First-principles data

Hf$_{0.5}$Zr$_{0.5}$O$_{2}$, polar orthorhombic Pca21 structure, O sublattice 1.56% vacant with no charge compensation, (001) film at +2% biaxial strain, one quasi-random Hf16Zr16O63 cell, uniform polarization reversal with oxygen crossing the cation planes, through Pbcm | r²SCAN+rVV10 (remark: this method missed its lab check; real films switch at far lower fields) | intrinsic coercive field from the path's steepest slope (forward): 14.0 MV/cm | intrinsic coercive field from the path's steepest slope (backward): 14.0 MV/cm
polar o-HfO$_{2}$ co-doped on the cation sublattice with La (6.25%) and Nb (6.25%), (001) film at -2% biaxial strain, one quasi-random Hf28La2Nb2O64 cell, uniform polarization reversal with oxygen crossing the cation planes, through Pbcm | r²SCAN (remark: the same calculation in r2SCAN+rVV10 missed its lab check; real films switch at far lower fields) | intrinsic coercive field from the path's steepest slope (forward): 17.7 MV/cm | intrinsic coercive field from the path's steepest slope (backward): 15.8 MV/cm
wurtzite AlN alloyed with Ca and Hf at 8.33% and 8.33% of the cation sites, respectively, (0001) film at 0% biaxial strain, one quasi-random Al40Ca4Hf4N48 cell, uniform polarization reversal through the layered hexagonal structure | GGA-PBEsol (remark: the same calculation in r2SCAN+rVV10 missed its lab check; real films switch at far lower fields) | intrinsic coercive field from the path's steepest slope (forward): 28.5 MV/cm | intrinsic coercive field from the path's steepest slope (backward): 26.9 MV/cm
polar orthorhombic (Pca21) Hf0.5Zr0.5O2, (011) film at 0% biaxial strain, one quasi-random Hf16Zr16O64 cell, uniform polarization reversal with oxygen crossing the cation planes, through Pbcm | r²SCAN+rVV10 (remark: this method missed its lab check; real films switch at far lower fields) | intrinsic coercive field from the path's steepest slope (forward): 15.8 MV/cm | intrinsic coercive field from the path's steepest slope (backward): 15.9 MV/cm
Sc-substituted polar orthorhombic HfO$_{2}$ with Sc on 12.5% of cation sites and 3.12% of the O sites vacant to compensate it, (001) film at 0% biaxial strain, one quasi-random Hf28Sc4O62 cell, uniform polarization reversal through the tetragonal structure | r²SCAN (remark: the same calculation in r2SCAN+rVV10 missed its lab check; the tetragonal structure is distorted; real films switch at far lower fields) | intrinsic coercive field from the path's steepest slope (forward): 17.3 MV/cm | intrinsic coercive field from the path's steepest slope (backward): 13.0 MV/cm
Gd-substituted polar orthorhombic HfO$_{2}$ with Gd on 6.25% of cation sites and 1.56% of the O sites vacant to compensate it, (111) film at -2% biaxial strain, one quasi-random Hf30Gd2O63 cell, uniform polarization reversal with oxygen crossing the cation planes, through Pbcm | r²SCAN+rVV10 (remark: this method missed its lab check; real films switch at far lower fields) | intrinsic coercive field from the path's steepest slope (forward): 16.7 MV/cm | intrinsic coercive field from the path's steepest slope (backward): 16.3 MV/cm
wurtzite GaN alloyed with Be and Ge at 12.5% and 12.5% of the cation sites, respectively, stress-free, one quasi-random Ga36Be6Ge6N48 cell, uniform polarization reversal through the layered hexagonal structure | r²SCAN+rVV10 (remark: this method missed its lab check; real films switch at far lower fields) | intrinsic coercive field from the path's steepest slope (forward): 36.5 MV/cm | intrinsic coercive field from the path's steepest slope (backward): 37.0 MV/cm
wurtzite-structure ZnO with 25% of its cation sites occupied by Ca, (0001) film at +2% biaxial strain, one quasi-random Zn36Ca12O48 cell, uniform polarization reversal through the layered hexagonal structure | r²SCAN (remark: the same calculation in r2SCAN+rVV10 missed its lab check; real films switch at far lower fields) | intrinsic coercive field from the path's steepest slope (forward): 14.5 MV/cm | intrinsic coercive field from the path's steepest slope (backward): 13.9 MV/cm